Calculated properties

1. orthorhombic Nb14PtSn (Cmmm, #65): r2SCAN formation energy per atom -0.13 eV per atom
2. monoclinic K3LaF6 (C2/m, #12): r²SCAN+SOC (remark: doubtful: it includes the strain energy of another functional's geometry) formation energy per atom -3.51 eV per atom
3. orthorhombic LaBi2Sb2 (Cmcm, #63): HSE06 (remark: doubtful: it includes the strain energy of another functional's geometry) formation energy per atom -0.50 eV per atom
4. tetragonal Li2RaGeSe4 (I-42m, #121): HSE06 formation energy per atom -1.27 eV per atom
5. trigonal InGaAsSb (P3m1, #156): MACE-MPA-0 (machine-learned potential) formation energy per atom -0.21 eV per atom
6. Rb4Zn2PbSn (Amm2): vdW-DF-cx formation energy per atom -0.17 eV per atom
7. cubic MgV4S8 (F-43m, #216): HSE06 (remark: doubtful: it includes the strain energy of another functional's geometry) formation energy per atom -1.24 eV per atom
8. orthorhombic GdSeO3Cl (Pnma, #62): HSE06 (remark: doubtful: it includes the strain energy of another functional's geometry) formation energy per atom -2.07 eV per atom
9. HfVAu4 (P4/mmm): r2SCAN formation energy per atom -0.37 eV per atom
10. tetragonal Rb2NaMnF6 (I4/mmm, #139): PBEsol formation energy per atom -2.71 eV per atom
11. monoclinic Bi3SbTe6 (P21/m, #11): r2SCAN formation energy per atom -0.20 eV per atom
12. rhombohedral Ca2BiS (R-3m, #166): r²SCAN+SOC formation energy per atom -1.62 eV per atom
13. tetragonal AgCuSn (I4/mmm, #139): PET-OMAD-S (machine-learned potential) formation energy per atom 0.02 eV per atom
14. tetragonal MgAu7Al2 (I4/mmm, #139): HSE06 (remark: doubtful: it includes the strain energy of another functional's geometry) formation energy per atom -0.33 eV per atom
15. tetragonal Li2TeO4 (P4122, #91): PBEsol formation energy per atom -1.65 eV per atom
16. monoclinic Li8SrCaBi4 (P2/m, #10): MACE-MPA-0 (machine-learned potential) formation energy per atom -0.64 eV per atom